Task: estimate the PET-OMAD-S (machine-learned potential) result for trigonal Sc3GeTe2 (space group P-3m1, No. 164).
Answer: C44 62.69 GPa, VRH Poisson's ratio 0.231, longitudinal acoustic velocity (polycrystalline average) 4.840 km s⁻¹, speed of sound (shear waves, polycrystal) 2.864 km s⁻¹ and θ_D^el 331.3 K

Task: estimate the RPA@PBEsol result for tetragonal NbCrC2 (space group P4/mmm, No. 123) (remark: doubtful: it includes the strain energy of another functional's geometry).
Answer: energy relative to the composition-weighted average of NbC and CrC in their Fm-3m forms 82.94 meV/atom

Task: estimate the r2SCAN+D3(BJ) result for trigonal HfPt3S8 (space group P-3m1, No. 164) (-1.5% biaxial strain in the (0001) plane).
Answer: strain-induced change in total energy 5.959 meV/atom and average of the two in-plane principal stresses (tension taken as positive) -3.283 GPa

Q: What does r2SCAN give for orthorhombic WMo2VC4 (space group Pmm2, No. 25)?
A: The intrinsic resistivity at 300 K is 28.6 μΩ cm.

Task: estimate the r2SCAN+D3(BJ)-ATM result for WC-type zirconium monosulfide.
Answer: theoretical E_g 0.00 eV
In the lab, ZrS (NaCl type, Fm-3m) shows a band gap of 0 eV (a metal, no gap).

Q: What does PBEsol give for tetragonal Ta3Si4 (space group I4/mmm, No. 139)?
A: The intrinsic resistivity at 300 K is 15.1 μΩ cm.

Task: estimate the HSE06 result for Ga2AlNSb2 (space group Imm2).
Answer: lowest Γ-point phonon frequency excluding acoustic modes (imaginary reported as negative) 50.66 1/cm

Q: What does r2SCAN-L give for triclinic RbCdYBr3Cl3 (space group P1, No. 1)?
A: The volume per atom is 34.1 Å^3/atom.

Task: estimate the LDA result for Y3Fe2Cd (space group P4/mmm).
Answer: net magnetic moment μ 0.25 μ_B/atom

Task: estimate the PET-OMAD-S+D3(BJ) (machine-learned potential) result for LuScTe2BrCl (space group Pmm2) (+3% biaxial strain in the (001) plane, other dimensions held).
Answer: strain-induced change in total energy 14.80 meV/atom and average of the two in-plane principal stresses (tension taken as positive) 2.583 GPa

Task: estimate the CHGNet 0.3.0 (machine-learned potential) result for SrZnCdF6 (space group P312) (+2% biaxial strain in the (0001) plane).
Answer: volume per atom 16.3 Å^3/atom

Task: estimate the r2SCAN result for orthorhombic BeZnS2 (space group Pmn21, No. 31) (remark: without LO-TO splitting).
Answer: highest optical phonon frequency at Γ 584 1/cm

Q: What does HSE06 give for trigonal Ag2SbGaO4 (space group P-3m1, No. 164)?
A: The bulk modulus B_0 is 113 GPa.

Task: estimate the TM result for trigonal MgBeZn2S4 (space group P3m1, No. 156) (remark: doubtful: the cell isn't fully relaxed).
Answer: theoretical lowest direct band-gap energy E_dir 2.962 eV

Q: What does SCAN give for trigonal Y2SSeH2 (space group P-3m1, No. 164)?
A: The volume per atom is 15.9 Å^3/atom.

Task: estimate the HSE06 result for orthorhombic Ti2TaCu3 (space group Pmmm, No. 47) (remark: doubtful: it relaxed to a cell whose proportions differ from the given one's by over 8%).
Answer: DOS within ~0.2 eV of E_F 0.684 states/eV per atom

Task: estimate the PET-OMAD-S (machine-learned potential) result for tetragonal MoTi4C5 (space group I4/m, No. 87).
Answer: lowest Γ-point phonon frequency excluding acoustic modes (imaginary reported as negative) 210.5 1/cm

Task: estimate the BLYP result for hexagonal Ni2GeSb (space group P-6m2, No. 187).
Answer: volume per atom 17.1 Å^3/atom

Task: estimate the PBEsol result for orthorhombic Zr2TiCu2In3 (space group Amm2, No. 38).
Answer: volume per atom 18.3 Å^3/atom

Q: What does MGGAC give for orthorhombic ordered Si0.5Sn0.5 (space group Imm2, No. 44) (at 1 GPa)?
A: The theoretical E_g is 0.59 eV.

Task: estimate the r2SCAN result for trigonal CsGeO6I (space group P312, No. 149).
Answer: conduction-band effective mass 0.62 m0

Task: estimate the PBEsol result for Co2AlGe2 (space group P-3m1) (-1% biaxial strain in the (0001) plane).
Answer: DOS within ~0.2 eV of E_F 0.365 states/eV per atom, strain-induced change in total energy 2.285 meV/atom and average of the two in-plane principal stresses (tension taken as positive) -2.779 GPa

Task: estimate the PBEsol result for rhombohedral Pb2Zn2SSe3 (space group R3m, No. 160).
Answer: volume per atom 27.6 Å^3/atom

Task: estimate the PBEsol result for monoclinic Gd2Si2O7 (gadolinium pyrosilicate) (space group C2/m, No. 12) (-0.75% biaxial strain in the (100) plane).
Answer: theoretical E_g 3.49 eV

Q: What does r2SCAN give for rhombohedral Li2AgBiBr6 (space group R3, No. 146) (+1% biaxial strain in the (0001) plane) (remark: without LO-TO splitting)?
A: The highest optical phonon frequency at Γ is 220 1/cm.

Q: What does r2SCAN give for orthorhombic ordered ZrSe0.5S0.5 (space group Imma, No. 74)?
A: The volume per atom is 19.4 Å^3/atom.

Task: estimate the PET-OMAD-S (machine-learned potential) result for NbAl5 (space group R-3c).
Answer: C44 98.29 GPa, VRH Poisson's ratio 0.182, longitudinal acoustic velocity (polycrystalline average) 7.278 km s⁻¹, speed of sound (shear waves, polycrystal) 4.539 km s⁻¹ and θ_D^el 591.6 K

Task: estimate the HSE06 result for rhombohedral FeRu2In (space group R-3m, No. 166).
Answer: volume per atom 14.8 Å^3/atom

Task: estimate the PET-OMat-S (machine-learned potential) result for tetragonal ordered AlP0.75As0.25 (space group I-42m, No. 121).
Answer: bulk modulus B_0 79 GPa

Q: What does PBEsol give for rhombohedral MgZn4SeTe4 (space group R3m, No. 160)?
A: The conduction-band effective mass is 0.12 m0.

Task: estimate the HSE06 result for tetragonal HfRuGa5 (space group P4/mmm, No. 123).
Answer: volume per atom 16.8 Å^3/atom

Q: What does HSE06 give for AlHCl (space group I4/mmm)?
A: The theoretical E_g is 3.22 eV.